r²SCAN gives Y8Si11 (Imm2, orthorhombic) (remark: with most of the surface rearranged) an elongation of the Wulff shape of 1.07, an equilibrium morphology flatness of 1.14, a dominant facet family's share of the equilibrium crystal shape (ECS) area of 44 %, a weighted surface energy of the Wulff shape of 1.11 J m⁻², an energy of formation for a particle 5 nanometres in size of -0.602 eV/atom and an equilibrium morphology sphericity of 0.93.
r²SCAN+rVV10 predicts that Sc2Ge (Pnma) has an elongation of the Wulff shape of 1.06, an equilibrium morphology flatness of 1.048, a dominant facet family's share of the equilibrium crystal shape (ECS) area of 21 %, a weighted surface energy of the Wulff shape of 1.55 J m⁻², an energy of formation for a particle 5 nanometres in size of -0.514 eV/atom and an equilibrium morphology sphericity of 0.96.
r²SCAN gives boron subarsenide (B6As) an elongation of the Wulff shape of 1.08, an equilibrium morphology flatness of 1, a dominant facet family's share of the equilibrium crystal shape (ECS) area of 51 %, a weighted surface energy of the Wulff shape of 2.328 J m⁻², an energy of formation for a particle 5 nanometres in size of -0.034 eV/atom and an equilibrium morphology sphericity of 0.92.
r²SCAN+rVV10 gives umangite (Cu3Se2) (remark: with most of the surface rearranged) an elongation of the Wulff shape of 1, an equilibrium morphology flatness of 1.095, a dominant facet family's share of the equilibrium crystal shape (ECS) area of 49 %, a weighted surface energy of the Wulff shape of 0.63 J m⁻², an energy of formation for a particle 5 nanometres in size of -0.098 eV/atom and an equilibrium morphology sphericity of 0.96.
r²SCAN+rVV10 predicts that In5Te6 (C2/m, monoclinic) has an elongation of the Wulff shape of 1, an equilibrium morphology flatness of 1.073, a dominant facet family's share of the equilibrium crystal shape (ECS) area of 33 %, a weighted surface energy of the Wulff shape of 0.39 J m⁻², an energy of formation for a particle 5 nanometres in size of -0.309 eV/atom and an equilibrium morphology sphericity of 0.93.
r²SCAN predicts that CaZr3O (Cmcm, orthorhombic) has an elongation of the Wulff shape of 1.06, an equilibrium morphology flatness of 1.268, a dominant facet family's share of the equilibrium crystal shape (ECS) area of 34 %, a weighted surface energy of the Wulff shape of 1.16 J m⁻², an energy of formation for a particle 5 nanometres in size of -0.784 eV/atom and an equilibrium morphology sphericity of 0.93.
r²SCAN gives Ce3NpO8 (R-3m, rhombohedral) an elongation of the Wulff shape of 1, an equilibrium morphology flatness of 1, a dominant facet family's share of the equilibrium crystal shape (ECS) area of 75 %, a weighted surface energy of the Wulff shape of 0.882 J m⁻², an energy of formation for a particle 5 nanometres in size of -3.609 eV/atom and an equilibrium morphology sphericity of 0.85.
r²SCAN predicts that Li4F3 (R-3m) has an elongation of the Wulff shape of 1.07, an equilibrium morphology flatness of 1, a dominant facet family's share of the equilibrium crystal shape (ECS) area of 87 %, a weighted surface energy of the Wulff shape of 0.36 J m⁻², an energy of formation for a particle 5 nanometres in size of -2.633 eV/atom and an equilibrium morphology sphericity of 0.822.